Computed values

- gas-phase reaction Ta(CH3)3Cl2 + N2H4 → Ta(NH2NH)(CH3)3Cl + HCl: r2SCAN-D4//ωB97X-D3(BJ) (remark: the same calculation in ωB97M-V missed its lab check on activation energies; one step's saddle wasn't found in DFT) transition-state enthalpy at 298 K (relative to the separated reactants, singlet path, step 2 of 2) -17.6 kJ/mol
- gas-phase reaction Rh(CH2CHCH2)(CO)2 + PH3 → Rh(PH2)(CO)2 + CH3CHCH2: r2SCAN-D4//ωB97X-D3(BJ) (remark: the same calculation in ωB97M-V missed its lab check on activation energies) transition-state enthalpy at 298 K (relative to the separated reactants, singlet path, step 2 of 2) 70.1 kJ/mol
- gas-phase addition of BCl3 to MoOCl3 to form Mo(BCl2O)Cl4: ωB97M-V//ωB97X-D3(BJ) (remark: not checked against measurements) transition-state enthalpy at 298 K (relative to the separated reactants, doublet path, step 2 of 2) -11.4 kJ/mol